{"compound": "rhombohedral gallium aluminum indium oxide (Ga2AlInO6)", "space_group": "R3, rhombohedral", "method": "r²SCAN", "remark": "doubtful: it includes the strain energy of another functional's geometry", "ΔE_f [eV per atom]": -2.3}
{"compound": "monoclinic rubidium potassium cobalt fluoride (RbKCoF5)", "space_group": "C2/m, monoclinic", "method": "PBE+U", "ΔE_f [eV per atom]": -2.7}
{"compound": "α-MgSO4", "method": "SevenNet-0 (machine-learned potential)", "ΔE_f [eV per atom]": -2.0, "measured": "formation enthalpy -1284.9 kJ/mol, or -2.2195 eV/atom (298 K)"}
{"compound": "TiAl2N3", "space_group": "Pmmn", "method": "GGA-PBE", "remark": "doubtful: it includes the strain energy of another functional's geometry", "ΔE_f [eV per atom]": -1.4}
{"compound": "Nb4C3", "space_group": "R3m", "method": "MACE-MPA-0 (machine-learned potential)", "ΔE_f [eV per atom]": -0.5}
{"compound": "monoclinic zirconium niobium molybdenum nitride (ZrNbMo2N4)", "space_group": "P2/m, monoclinic", "method": "r²SCAN", "ΔE_f [eV per atom]": -0.9}
{"compound": "HgMg2SeTe2", "space_group": "I-4m2", "method": "PET-OMAD-S (machine-learned potential)", "ΔE_f [eV per atom]": -0.7}
{"compound": "Pd3Au3Sn2", "space_group": "Pmm2", "method": "SevenNet-l3i5 (machine-learned potential)", "ΔE_f [eV per atom]": -0.3}